Computed values

| formula | space group | functional | result |
|---|---|---|---|
| Y2SeS2 | C2/m, no. 12 | r2SCAN meta-GGA | Se–neighbour distance averaged over the 4 closest atoms 2.869 angstrom; S–neighbour distance averaged over the 4 closest atoms 2.746 angstrom |
| Au3NbSe2STe | Cm, no. 8 | HSE06 hybrid DFT | Se–neighbour distance averaged over the 4 closest atoms 2.580 angstrom; S–neighbour distance averaged over the 4 closest atoms 2.461 angstrom |
| Mg2CdZnTe2Se2 | Pmm2, no. 25 | r2SCAN meta-GGA | Se–neighbour distance averaged over the 4 closest atoms 2.602 angstrom |
| Cu2ZnGeSe2STe | P1, no. 1 | r2SCAN meta-GGA | Se–neighbour distance averaged over the 4 closest atoms 2.437 angstrom |
| Cd5ZnSe2S2Te2 | Cm, no. 8 | HSE06 hybrid DFT | Se–neighbour distance averaged over the 4 closest atoms 2.665 angstrom; S–neighbour distance averaged over the 4 closest atoms 2.552 angstrom |
| Mg2CdZnSe3S | Cm, no. 8 | r2SCAN meta-GGA | Se–neighbour distance averaged over the 4 closest atoms 2.561 angstrom; S–neighbour distance averaged over the 4 closest atoms 2.460 angstrom |
| Cd2Hg2SeSTe2 | Pm, no. 6 | r2SCAN meta-GGA | Se–neighbour distance averaged over the 4 closest atoms 2.695 angstrom; S–neighbour distance averaged over the 4 closest atoms 2.607 angstrom |
| Sc4Se5S | Fdd2, no. 43 | GGA-PBEsol | Se–neighbour distance averaged over the 4 closest atoms 2.678 angstrom |
| K2Li2TeSe | Pmc2_1, no. 26 | r2SCAN meta-GGA | Se–neighbour distance averaged over the 4 closest atoms 2.793 angstrom |
| Cd2Hg2Se3S | C2, no. 5 | r2SCAN meta-GGA | Se–neighbour distance averaged over the 4 closest atoms 2.663 angstrom; S–neighbour distance averaged over the 4 closest atoms 2.566 angstrom |
| Mg2CdSe3 | Cc, no. 9 | r2SCAN meta-GGA | Se–neighbour distance averaged over the 4 closest atoms 2.602 angstrom |
| Hg3Zn3SeS3Te2 | Cm, no. 8 | r2SCAN meta-GGA | Se–neighbour distance averaged over the 4 closest atoms 2.623 angstrom; S–neighbour distance averaged over the 4 closest atoms 2.505 angstrom |
| Mg2CdZnTe3Se | Pmm2, no. 25 | r2SCAN meta-GGA | Se–neighbour distance averaged over the 4 closest atoms 2.579 angstrom |
| Cu2CdSnS2Se2 | C2, no. 5 | r2SCAN meta-GGA | Se–neighbour distance averaged over the 4 closest atoms 2.530 angstrom |
| Be4Se3S | Amm2 | HSE06 hybrid DFT | Se–neighbour distance averaged over the 4 closest atoms 2.221 angstrom |
| Mg2Hg2TeSe3 | Fmm2, no. 42 | HSE06 hybrid DFT | Se–neighbour distance averaged over the 4 closest atoms 2.639 angstrom |